Simulation summary

Calculations on the (121) surface of Y3Cu4Ge4 (Immm) with r2SCAN yield an adsorption energy of whole CO2 in r2SCAN of -1.60 eV. Calculations on Mo16 Rh1 W15 (F-43m) with r2SCAN yield a net magnetic moment of 0.0 μB/atom. Calculations on As1 Cu24 P7 S16 Se16 (Cm) with r²SCANh yield a computed band gap with spin-orbit coupling of 1.21 eV, a density of 4.95 g/cm³ and an energy above competing phases of 24 meV/atom. With r2SCAN, we obtain for Ba2 Ga1 Mg16 (C2/m) a formation energy of -0.1 eV/atom. Calculations on As1 Mg1 P1 Sn1 (Cc) with r²SCAN+rVV10 yield a computed least direct gap of 1.37 eV. With r2SCAN, we obtain for a neutral vacancy on the Zn sublattice in Ag1 In1 S5 Zn3 (C222_1) (Zn-rich) a formation energy of 3.6 eV. Calculations on ordered CdSe0.5S0.5 (Pna2_1) with DD-RSH-CAM with spin-orbit coupling yield a computed band gap of 2.3 eV. With HSE06, we obtain for Na3 O4 P1 (Pmn2_1) a computed band gap of 5.8 eV. With r²SCAN (on a learned potential's structures, which DFT didn't relax again where its forces were small, with any size correction from that potential's own relaxations), we obtain for SrPt3O6 (Cmmm) (ion: Cu, by: interstitial, directions: 1) a migration barrier for interstitial Cu along the easiest path of 1.014 eV. With r2SCAN, we obtain for the (1 0 -1) facet of Hf2 Ni1 P1 (P2_1/m) (no spin) a work function of 4.2 eV. Calculations on Ba1 In4 Te7 (Pmn2_1) with the study of doping limits (r²SCAN+rVV10, against HSE06's band edges) yield a n-type doping limit below the conduction-band bottom of 0.45 eV. Calculations on ordered CdSn0.5Si0.5P2 (I-4) (start: r²SCAN) with GW (G₀W₀@r²SCAN) yield a computed band gap of 2.0 eV.